Within r2SCAN meta-GGA, CaTiAs$_2$ [R$\bar{3}$m] is found to have a theoretical density of 4.66 g/cm³, an energy relative to competing phases of -10 meV atom⁻¹, a cohesive energy of the solid of 4.31 eV atom⁻¹ and a density of states at the Fermi level of 0.20 per eV per atom.